DFT results

Compound & Symmetry & System & Theory & Remark & Result \\
\hline
MgNiO$_{2}$ & R$\bar{3}$m, rhombohedral & temperature: 300 & Boltzmann equation in r2SCAN+U & - & mean fractional linewidth ⟨Γ/ω⟩ at room temperature from the r2SCAN+U phonon Boltzmann equation 1.10 %; wave-like tunneling fraction of the lattice thermal conductivity at room temperature from the Boltzmann transport equation with r2SCAN+U 1.00 % \\
(100)-oriented Sr$_{8}$Zr$_{3}$TiGe$_{4}$O$_{24}$ surface & Pm$\bar{3}$m, cubic & - & r²SCAN & - & surface energy σ 1.2 J/m^2 \\
HfZr$_{2}$N$_{4}$ & Fd$\bar{3}$m, cubic & - & r²SCAN & - & α$_{V}$/3 at room temperature (r2SCAN, full QHA) 6.3 10⁻⁶/K; proportion of the positive part of the thermal expansion coefficient α at room temperature cancelled by phonons with Grüneisen parameter γ < 0, from the r2SCAN functional 0.00 %; average αK_T from 300 to 1000 K calculated with r²SCAN 4.70 MPa/K \\
FeWO4 & P2/c & (11-1) surface & r²SCAN & - & surface energy σ 0.5 J/m^2 \\
magnesium monoiodide (MgI) & P6$_{3}$/mmc, hexagonal & - & r2SCAN+rVV10 & - & cell volume per atom 36 Å^3/atom \\
Y2NbRu2 & C2/c & - & r²SCAN & - & ΔH$_{f}$ -0.3 eV atom⁻¹ \\
YCuO$_{2}$ & P2/c, monoclinic & - & r²SCAN & - & bulk modulus B 129 GPa \\
Th$_{2}$As$_{3}$S & Pmma, orthorhombic & - & r2SCAN+rVV10 & - & ΔH$_{f}$ -1.6 eV atom⁻¹ \\
Ti$_{2}$BeB$_{3}$ & Imma, orthorhombic & spin-orbit: if heavy & r²SCAN & - & lowest principal value of ρ$_{e}$-ph at room temperature from r2SCAN with any correction for spin-orbit interaction 14.03 micro-ohm cm; ρ$_{max}$/ρ$_{min}$ over directions (r2SCAN, SOC-corrected where applicable) 1.44; ρ$_{ph}$(77 K) from Ziman's formula (r2SCAN, with any SOC correction) 0.74 micro-ohm cm; relative temperature coefficient of the electron-phonon resistivity, d(ln ρ)/dT, at room temperature 0.494 % per K; Drude relaxation time at room temperature (r2SCAN, with any spin-orbit correction) 19.4 fs; r2SCAN plasma energy including any spin-orbit correction 3.92 eV \\
Co2Pd3 & R-3m & - & r²SCAN & - & cell volume per atom 13 Å^3/atom \\
Ca4Sc2Pb2CO & P4/mmm & (110) surface & r²SCAN & - & surface energy σ 1.1 J/m^2 \\
ilmenite-type NiMnO$_{3}$ & R$\bar{3}$, rhombohedral & - & HSE06, on the structure from r2SCAN+U, of the electrons alone, at long wavelengths & - & refractive index from the HSE06 hybrid functional 2.543; optical birefringence from the HSE06 hybrid functional 0.151 \\
BST50 (BaSrTi$_{2}$O$_{6}$) & P4/mmm, tetragonal & - & HSE & - & ΔH$_{f}$ -3.2 eV atom⁻¹ \\
Re3CoOs & Amm2 & - & r²SCAN & - & maximum local moment m$_{max}$ 1.10 μ_B; saturation magnetization 0.00 T; unsigned degree of spin polarisation at E$_{F}$ 0.00 %; lowest energy among non-FM spin configurations, referenced to FM -29 meV per magnetic atom \\
Ru2MnGe & Fm-3m & (331) surface & r²SCAN & - & WF 4.5 eV \\
Ca3MgAl6O12 & R3m & - & r²SCAN & - & cell volume per atom 16 Å^3/atom \\
pyrochlore Y$_{2}$Pt$_{2}$O$_{7}$ & - & temperature: 300 & Boltzmann equation in r2SCAN & - & κ$_{l}$,avg (300 K, phonon BTE, r2SCAN) 20.52 W/(m·K); lattice thermal conductivity along the least conductive direction at room temperature (BTE, r2SCAN) 20.52 W/(m·K); r2SCAN Boltzmann-transport lattice thermal conductivity anisotropy (highest/lowest direction) at room temperature 1.00; average relative linewidth ⟨Γ/ω⟩ at room temperature from the r2SCAN phonon Boltzmann equation 1.36 %; off-diagonal share of the lattice thermal conductivity at room temperature from r2SCAN Boltzmann transport 2.36 % \\
Cd$_{3}$InAsS$_{3}$ & P3m1, trigonal & - & r2SCAN+rVV10 & - & bulk modulus B 61 GPa \\
In8AsO8 & Fm-3m & (331) surface & GGA-PBEsol & - & surface energy σ 0.5 J/m^2 \\
Dy$_{6}$ReO$_{12}$ & P2$_{1}$/c, monoclinic & - & r²SCAN & 4f moments left out & maximum local moment m$_{max}$ 0.42 μ_B; saturation magnetization 0.00 T; lowest energy among non-FM spin configurations, referenced to FM -4 meV per magnetic atom \\
MgNiP$_{2}$O$_{7}$ & P1, triclinic & - & HSE & the magnetic order is undecided & maximum local moment m$_{max}$ 1.74 μ_B; saturation magnetization 0.00 T; lowest energy among non-FM spin configurations, referenced to FM -1 meV per magnetic atom \\
W$_{5}$NiIr$_{4}$ & Pmma, orthorhombic & - & r²SCAN & - & ΔH$_{f}$ -0.2 eV atom⁻¹ \\
Bi$_{6}$PoO$_{12}$ & R$\bar{3}$, rhombohedral & temperature: 900, bands: hse06, carriers: electrons, doping: 19 & r2SCAN's bands fitted to HSE06's (with spin-orbit coupling) & - & bandgap of the input band structure (HSE06 with SOC) 2.14 eV \\
Ba$_{2}$HfTaO$_{6}$ & Fm$\bar{3}$m, cubic & - & r²SCAN & - & root-mean-square band velocity at E$_{F}$ 5.69 10⁵ m/s \\